Simulation summary

Task: estimate the the study of adsorption in HSE06 (starting from r²SCAN's structures) result for the (130) face of BaYCuS3 [Cmcm].
Answer: adsorption energy of O by HSE06 1.64 eV, adsorption energy of CO by HSE06 -0.42 eV and adsorption energy of O less that of CO by HSE06 2.06 eV